Calculated properties

bare Mo(110) slab, AlCl3 adsorbed on a full inhibitor layer of aniline (bound by aniline → C6H6N* + ½ H2; 2.6 per nm²), less one molecule per cell,, supercell area 1.54 nm², p_gas = 10 Pa by transition-state theory on optB88-vdW//r2SCAN+rVV10 (remark: not checked against measurements; with estimated vibrations) → log10 of the equilibrium fractional coverage by the intact molecule at 250 °C, ignoring reactions 0.0
methylated a-SiO₂ (SiOCH model) with 2.8 Si-CH₃ and 1.4 OH per nm², bis(1-dimethylamino-2-propoxo)copper adsorbed on a full inhibitor layer of (dimethylamino)trimethylsilane (bound by SiMe3(NMe2) + H* → SiC3H9* + C2H7N; 0.7 per nm²), slab cell with a surface area of 1.45 nm² by transition-state theory on HSE06-D3(BJ)//r2SCAN+rVV10 (remark: not checked against measurements; one patch of a glass that a learned potential made; the slab may have a lower form; with estimated vibrations) → activation energy for molecular desorption from the Arrhenius equation at 250 °C 0.87 eV, log10[k_des,mol (s⁻¹)] at 150 °C 8.6, log10[k_des,mol (s⁻¹)] at 250 °C 10.7, log10[k_des,mol (s⁻¹)] at 350 °C 12.0